## orthorhombic Cd3S2Se in Immm
DFT (PBEsol) results
density of states within about 0.2 eV of the Fermi level: 0.175 states/eV per atom
shear modulus (Hill average): 35.74 GPa
Young's modulus (Hill average): 93.27 GPa
Poisson's ratio (Hill average): 0.305
longitudinal speed of sound in a polycrystal: 4.446 km/s
transverse speed of sound in a polycrystal: 2.354 km/s

## tetragonal MgIr2Ga in P4/mmm, (100) biaxial strain, ε = -0.75%
SCAN+rVV10 results
density of states within about 0.2 eV of the Fermi level: 0.266 states/eV per atom
mean Fermi velocity: 9.142 10⁵ m/s
energy relative to the unstrained cell: 2.090 meV/atom
mean in-plane stress, positive in tension: -3.486 GPa

## hexagonal V2ZnN in P63/mmc
DFT-LDA results
density of states within about 0.2 eV of the Fermi level: 0.705 states/eV per atom

## BaPdZn2 in R-3m
HSE06 hybrid DFT results
density of states within about 0.2 eV of the Fermi level: 0.522 states/eV per atom
mean Fermi velocity: 5.820 10⁵ m/s
shear modulus (Hill average): 14.35 GPa
Young's modulus (Hill average): 39.08 GPa
elastic constant C11: 96.65 GPa
elastic constant C12: 48.80 GPa

## trigonal TiReSeTe3 in P3m1
r2SCAN+rVV10 results
density of states within about 0.2 eV of the Fermi level: 0.464 states/eV per atom
spin polarisation near the Fermi level: 6.14 %

## orthorhombic Nb2PdSi2 in Immm, uniaxial strain ε = +1.5% along [100]
r2SCAN+rVV10 results
density of states within about 0.2 eV of the Fermi level: 0.296 states/eV per atom
energy relative to the unstrained cell: 2.443 meV/atom
uniaxial stress, positive in tension: 3.518 GPa

## cubic Mg3GaC in Pm-3m
DFT (PBEsol) results
density of states within about 0.2 eV of the Fermi level: 0.340 states/eV per atom
shear modulus (Hill average): 43.45 GPa
Young's modulus (Hill average): 107.1 GPa
elastic constant C11: 135.0 GPa
elastic constant C12: 32.70 GPa
elastic constant C44: 38.96 GPa

## tetragonal Hf4IrAu in P4/mmm, uniaxial strain ε = +1% along [001]
r2SCAN-L results
density of states within about 0.2 eV of the Fermi level: 0.506 states/eV per atom
energy relative to the unstrained cell: 0.614 meV/atom
uniaxial stress, positive in tension: 1.002 GPa

## Ti3Si in Cmcm
r2SCAN+rVV10 results
density of states within about 0.2 eV of the Fermi level: 0.864 states/eV per atom

## cubic ZrMoV4 in F-43m
mBEEF results
density of states within about 0.2 eV of the Fermi level: 1.381 states/eV per atom

## cubic ZrIrZnIn in F-43m
DFT (PBEsol) results
density of states within about 0.2 eV of the Fermi level: 0.217 states/eV per atom
mean Fermi velocity: 2.716 10⁵ m/s
shear modulus (Hill average): 29.91 GPa
Young's modulus (Hill average): 84.44 GPa
elastic constant C11: 165.7 GPa
elastic constant C12: 155.5 GPa

## orthorhombic Ti2ZnAl3 in Cmmm
DFT (PBEsol) results
density of states within about 0.2 eV of the Fermi level: 0.511 states/eV per atom
shear modulus (Hill average): 82.25 GPa
Young's modulus (Hill average): 199.4 GPa
Drude plasma energy (mean over directions): 3.951 eV
resistivity times mean free path, ρλ (mean over directions): 14.21 10⁻¹⁶ Ω m²
Poisson's ratio (Hill average): 0.212